Computed values

We ran LAK on r2SCAN geometries on an O atom (bonded to 2 In and 1 Ga; to 3 In and 1 Ga without the defect; 3.92 Å from the defect) at interstitial H (charge -1; as a hydroxyl; nearest metals Ga at 2.4 Å, Ga at 2.4 Å, Zn at 2.5 Å, In at 3.1 Å and In at 3.2 Å) in amorphous InGaZnO4 (cooled at 3 K/ps) (remark: such values missed their lab check; a learned potential made the glass; metals trap two of the electrons, and in HSE06 such forms are almost never as stable as charge +1; includes a lasting rearrangement of the glass; the sign means little, as η is near 1) and found that its ¹⁷O NMR quadrupolar coupling parameter C_Q is -4.09 MHz.